Calculated properties

compound & symmetry & system & expt. & functional & remark & result \\
\hline
Ba1 Bi2 O6 & P-31m & - & - & PET-OMAD-S (machine-learned potential) & - & volume 17.4 Å³/atom \\
Cu1 Ir1 Mg4 & I422 & under 7.5 GPa pressure & - & vdW-DF3-opt2 & - & calculated band gap 0.00 eV \\
Al1 As1 Ga6 Sb6 & Imm2 & uniaxially strained by -1% along [100] & - & r²SCAN & - & energy relative to the unstrained cell 0.830 meV/atom; uniaxial stress, positive in tension -0.959 GPa \\
SiGeS2Se2 & P21 & - & - & BEEF-vdW & - & volume 29.3 Å³/atom \\
Cu2B2SSe3 & C2 & - & - & r²SCAN & - & formation energy -0.25 eV/atom \\
Hf3 S1 Se5 & R3 & - & - & r²SCAN+D3(BJ) & - & hole mass (harmonic mean over directions) 0.347 m_e \\
Al1 As2 In5 N4 & P3m1 & - & - & r²SCAN & without LO-TO splitting & highest zone-center phonon 544 cm-1 \\
Al1 As2 Ga3 N2 & R3m & - & - & r²SCAN+rVV10 & - & density of states within about 0.2 eV of the Fermi level 0.108 states/eV per atom \\
Al3 Bi2 Ga1 P2 & R3m & +0.75% (0001) biaxial strain & - & SG4 & - & lowest optical phonon at the zone centre (negative if imaginary) 24.59 cm⁻¹ \\
Cr1 Mo1 W1 & Fmm2 & - & - & r²SCAN & - & density of states within about 0.4 eV of the Fermi level 0.597 states/eV per atom; highest zone-centre vibration of the computed cell 322.6 cm⁻¹; energy of mixing from WCr2 and WMo2 in the I4/mmm structure 36.67 meV/atom \\
Hg1 I6 Pd1 Tl2 & C2/m & - & - & r²SCAN & - & density 6.028 g/cm³; mean distance to the nearest neighbour 2.811 Å; lattice constant a 12.61 Å; lattice constant b 7.926 Å; lattice constant c 9.033 Å; β of the conventional cell 115.7 ° \\
CaAuAl4Ge2 & R-3m & - & - & PET-OMat-S (machine-learned potential) & - & bulk modulus 70 GPa \\
N5 Nb3 Ti2 & P-6m2 & - & - & PET-OMat-S (machine-learned potential) & - & bulk modulus 288 GPa \\
Al2 Be1 Se4 & I-4 & - & - & PET-OMat-S (machine-learned potential) & - & elastic constant C44 37.53 GPa; highest zone-centre vibration of the computed cell 487.2 cm⁻¹; Poisson's ratio (Hill average) 0.238; longitudinal speed of sound in a polycrystal 4.571 km/s; transverse speed of sound in a polycrystal 2.681 km/s; elastic Debye temperature 312.0 K \\
Cu1 Mo1 Rh2 & I4/mmm & - & - & MACE-MPA-0 (machine-learned potential) & - & shear modulus (Hill average) 105.3 GPa; Young's modulus (Hill average) 276.0 GPa; elastic constant C11 341.6 GPa; elastic constant C12 207.7 GPa; elastic constant C13 195.7 GPa; elastic constant C33 306.7 GPa \\
Au1 Sn2 & Pnnm & - & Au1 Sn2 (ε, Pbca): formation enthalpy = -42.43 kJ/mol, or -0.1466 eV/atom (273 K) & MACE-MPA-0 (machine-learned potential) & doubtful: it relaxed to a cell whose proportions differ from the given one's by over 8% & formation energy -0.13 eV/atom \\